Simulation summary

| Crystal | Symmetry | System | Functional | Remark | Average carrier speed at the Fermi level [×10⁵ m/s] |
|---|---|---|---|---|---|
| antiperovskite La3AlN | Pm-3m | r2SCAN structure | HSE06 hybrid DFT | without dispersion, so weakly bound layers or chains may lie too far apart | 5.72 |
| L12 Ir<sub>3</sub>Nb | - | after r2SCAN structural relaxation | r2SCAN meta-GGA | - | 7.95 |
| LaRuSi<sub>3</sub> | I4mm | after r2SCAN structural relaxation | r2SCAN + spin-orbit coupling | - | 6.28 |
| LiPt₃B | P6̄2m | r2SCAN structure | HSE06 hybrid DFT | - | 8.63 |
| D0c AlPt<sub>3</sub> | - | after r2SCAN structural relaxation | LAK | the lattice has imaginary phonons at 295 K in one or more functionals | 5.03 |
| Al<sub>2</sub>Si<sub>2</sub>Y | P-3m1 | after r2SCAN structural relaxation | DFT (PBEsol) | - | 7.59 |
| Ga<sub>2</sub>LaPd<sub>2</sub> | P4/nmm | after r2SCAN structural relaxation | HSE06 hybrid DFT | a lower, magnetic state may exist | 5.95 |
| Pt3Bi2S2 | I213 | r2SCAN structure | LAK | - | 6.70 |
| Cu<sub>2</sub>MgY<sub>2</sub> | P4/mbm | after r2SCAN structural relaxation | HSE06 hybrid DFT | - | 4.51 |
| BaCu2Sb2 | P4/nmm | r2SCAN structure | r2SCAN + spin-orbit coupling | - | 7.77 |
| LiLaGe2 | Pnma | r2SCAN structure, axes b < a < c | LAK | - | 4.02 |
| Mg<sub>2</sub>Ni<sub>3</sub>P | R-3m | after r2SCAN structural relaxation | DFT (PBEsol) | - | 5.14 |
| BiO<sub>4</sub>Re | Cmcm | at the r2SCAN equilibrium geometry, lattice constants ordered a < c < b | DFT (PBEsol) | - | 6.46 |
| CaNi12B6 | R-3m | r2SCAN structure | HSE06 hybrid DFT | - | 4.12 |
| AlBaFGe | P4/nmm | after r2SCAN structural relaxation | LAK | - | 4.78 |
| LaPdSb<sub>2</sub> | P4/nmm | after r2SCAN structural relaxation | r2SCAN + spin-orbit coupling | without dispersion, so weakly bound layers or chains may lie too far apart | 4.82 |
| Ga<sub>2</sub>Zr | Cmmm | at the r2SCAN equilibrium geometry, lattice constants ordered a < c < b | LAK | - | 6.74 |
| Heusler Ga<sub>2</sub>LiRh | - | after r2SCAN structural relaxation | HSE06 hybrid DFT | - | 11.2 |
| BaPd₄B | Pnma | r2SCAN structure, axes b < a < c | DFT (PBEsol) | - | 4.73 |
| Mg2Ir5GaB2 | P4/mbm | r2SCAN structure | HSE06 hybrid DFT | - | 8.60 |
| GaHfNi | P-62m | after r2SCAN structural relaxation | r2SCAN meta-GGA | - | 4.83 |
| Rh<sub>2</sub>Ta | Pnma | r2SCAN-optimized geometry with lattice parameters b < a < c | HSE06 hybrid DFT | - | 4.21 |
| SrRh2P2 | I4/mmm | r2SCAN structure | r2SCAN meta-GGA | - | 5.32 |
| Pt₅CdAs | P4/mmm | r2SCAN structure | DFT (PBEsol) | - | 5.66 |
| NbRh | Pmma | r²SCAN geometry, b < c < a setting | LAK | - | 4.99 |
| rock-salt YS | Fm-3m | r2SCAN structure | r2SCAN + spin-orbit coupling | - | 9.69 |
| CaBe2Ge2-type Pd<sub>2</sub>Sb<sub>2</sub>Sr | - | after r2SCAN structural relaxation | r2SCAN + spin-orbit coupling | - | 6.03 |
| BPt<sub>2</sub> | P6<sub>3</sub>/mmc | after r2SCAN structural relaxation | DFT (PBEsol) | the lattice has imaginary phonons at 295 K in one or more functionals | 5.81 |
| Al<sub>3</sub>B<sub>2</sub>Ru<sub>4</sub> | P4/mmm | after r2SCAN structural relaxation | r2SCAN meta-GGA | - | 5.01 |
| Ca4Pd4Si3 | C2/c | r2SCAN structure, axes b < c < a | r2SCAN meta-GGA | - | 4.20 |
| cubic Laves phase LaNi<sub>2</sub> | - | after r2SCAN structural relaxation | LAK | - | 4.36 |
| AuLaSb | P6<sub>3</sub>/mmc | after r2SCAN structural relaxation | DFT (PBEsol) | without dispersion, so weakly bound layers or chains may lie too far apart; its Fermi surface is small, so slight doping could change this greatly | 4.89 |